Computed values

r2SCAN+rVV10 predicts that the etch step CH3Cl(g) → CH3 (on 1 As) + Cl (on 1 In) (CH3Cl breaking its C-Cl bond) on InAs(110) (clean surface) (1.57 nm² slab model) (remark: not checked against measurements) has an activation barrier relative to the adsorbed reactants of 0.54 eV, a ΔE$_{TS}$ vs. isolated reactants of 0.00 eV and a ΔE‡_rev of 1.47 eV.
ωB97M-V//r2SCAN+rVV10 with a CCSD(T) cluster correction gives the etch step (*Ge)3GeF + H2O(g) + H2O(g) → (*Ge)3Ge(OH) + HF(g) + H2O(g) (H2O replacing F, with a second H2O as the proton's relay) on Ge(111) terminated with one F per outermost Ge atom (A = 1.25 nm² per surface cell) (remark: r2SCAN+rVV10 missed its lab check on barriers) an activation barrier relative to the adsorbed state of 0.15 eV, a ΔE$_{TS}$ (relative to the separated reactants) of -0.79 eV, an E$_a$,rev (from the adsorbed products) of 0.23 eV and an overall energy barrier, desorption included (largest energy rise from any state to any later state) of 1.09 eV.
r2SCAN+rVV10 predicts that the etch step (*O)SiF3 + *Si-F → *O-*Si + SiF4(g) (SiF4 leaving, with a neighbour's F; once the site has reacted with 1 HF) on α-quartz SiO$_2$(0001) at a coverage of 9.7 F nm⁻² (1.44 nm² slab model) (remark: this method missed its lab check on barriers) has an activation energy E$_a$ of 3.00 eV and a reverse barrier height measured from the adsorbed product state of 0.63 eV.
rev-vdW-DF2//r2SCAN+rVV10 gives the etch step (*Si)GeBr3 + HBr(g) → *SiH + GeBr4(g) (HBr breaking the last Ge-Si back bond) on Si(111) with a single hydrogen atom chemisorbed on each first-layer silicon atom (1.15 nm² slab model) (remark: r2SCAN+rVV10 missed its lab check on barriers) an activation barrier relative to the adsorbed reactants of 1.83 eV, a ΔE$_{TS}$ vs. isolated reactants of 1.57 eV, a reverse barrier height measured from the adsorbed product state of 1.79 eV and an overall activation energy (maximum energy rise from any state to any later state, desorption included) of 1.83 eV.
ωB97M-V//r2SCAN+rVV10 with a CCSD(T) cluster correction gives the ligand transfer F* + AlCl(CH3)2 → CH3* + AlFCl(CH3), which hands CH3 to a top Si atom (originally bonded to 3 N and 1 F) on β-Si$_3$N$_4$(0001) (θ_F = 6.0 nm⁻², θ_NH = 6.0 nm⁻²) (A = 1.50 nm² per surface cell) (remark: r2SCAN+rVV10 missed its lab check on barriers; a higher saddle may lie on the way) an activation barrier relative to the adsorbed state of 1.86 eV, a ΔE$_{TS}$ (relative to the separated reactants) of 0.95 eV, an E$_a$,rev (from the adsorbed products) of 1.73 eV and an overall energy barrier, desorption included (largest energy rise from any state to any later state) of 1.86 eV.
HSE06-D3(BJ)//r2SCAN+rVV10 gives the reaction Ga(CH3)2* → GaCH3* + CH3* (decomposition of an adsorbed fragment; the group's CH3 moves to a surface Ga atom that is three or more bonds from its site, and its Ga atom bonds to a surface Sb atom that is two bonds from its site) at two bonded surface atoms (Ga-CH3 and Sb-Ga(CH3)2) on otherwise adsorbate-free GaSb(110) surface (lateral cell area of 1.58 nm²) (remark: r2SCAN+rVV10 missed its lab check on barriers; a lower path may exist) an activation barrier relative to the start of the reaction pathway of 1.00 eV and a backward reaction barrier of 0.32 eV.
ωB97M-V//r2SCAN+rVV10 predicts that the reaction PH2C(CH3)3(g) → PHC(CH3)3* + H* (dissociative adsorption; PHC(CH3)3 goes to the Ga atom and H to the As atom) at two bonded surface atoms (bare Ga and bare As) on clean GaAs(111)A-2×2 (1.66 nm² cell) (remark: r2SCAN+rVV10 missed its lab check on barriers) has an activation barrier relative to the adsorbed state of 1.64 eV, an energy of the transition state above the separated reactants of 0.74 eV and a backward reaction barrier of 1.16 eV.
r2SCAN+rVV10 predicts that the reaction O-H* + SiCl4 → O-SiCl3* + HCl (first ligand exchange) on chlorinated α-Al$_2$O$_3$(0001) with surface densities of 5.1 nm⁻² terminal Cl and 5.1 nm⁻² bridging OH (lateral cell size 1.37 nm²) (remark: this method missed its lab check on barriers) has an energy barrier relative to the adsorbed reactants of 3.09 eV, a ΔE$_{TS}$ (vs. separated reactants) of 2.84 eV, an E$_a$,rev (from adsorbed products) of 1.10 eV and an overall activation energy (maximum energy increase from any state to any later state, including desorption) of 3.09 eV.
rev-vdW-DF2//r2SCAN+rVV10 gives the etch step (*Si)2(*SiF)GeF + HF(g) → (*Si)2GeF2 + *SiHF (HF breaking the Ge-Si dimer bond) on Si$_{0.5}$Ge$_{0.5}$(100)(2×1) with one F per dimer atom (one Ge at the site coordinated before the step to F at 1.74 Å and Si at 2.40, 2.41 and 2.46 Å, 1.22 nm² simulation cell) (remark: r2SCAN+rVV10 missed its lab check on barriers; one random arrangement of the alloy) an activation barrier relative to the adsorbed state of 1.54 eV.
ωB97M-V//r2SCAN+rVV10 gives the reaction SiMe2(NMe2)2 → SiMe2(NMe2)* + NMe2* (dissociative adsorption) on monoclinic-phase HfO$_2$($\bar{1}$11) with no adsorbates (lateral cell area of 1.31 nm²) (remark: r2SCAN+rVV10 missed its lab check on barriers) an activation barrier relative to the adsorbed state of 0.48 eV, a backward reaction barrier of 0.50 eV and a max(E$_j$ − E$_i$) over all states i and later states j of the reaction path of 0.48 eV.